Calculated properties

Crystal & Space group & Functional & Result \\
\hline
rubidium sodium calcium fluoride (Rb₂NaCaF₆) & Fm-3m & DFT (PBEsol) & G_VRH 13.62 GPa; E_VRH 36.03 GPa; c11 71.85 GPa; c12 14.78 GPa; c44 7.89 GPa; Poisson's ratio (Hill) 0.322 \\
TiZr4Zn3 & P4/mmm & PET-OMat-S (machine-learned potential) & G_VRH 32.84 GPa; E_VRH 88.41 GPa; c11 122.6 GPa; c12 76.68 GPa; c13 88.40 GPa; c33 110.4 GPa \\
intermetallic Ta₄Cu₃ & P6/mmm & PET-MAD-S 1.6 (machine-learned potential) & G_VRH 105.4 GPa; E_VRH 263.4 GPa; c11 343.3 GPa; c12 125.6 GPa; c13 83.98 GPa; c33 312.5 GPa \\
lithium aluminum niobium oxide (LiAl₂NbO₆) & R3 & MACE-MPA-0 (machine-learned potential) & G_VRH 71.75 GPa; E_VRH 183.6 GPa; c11 279.4 GPa; c12 124.5 GPa; c13 57.28 GPa; c33 232.1 GPa \\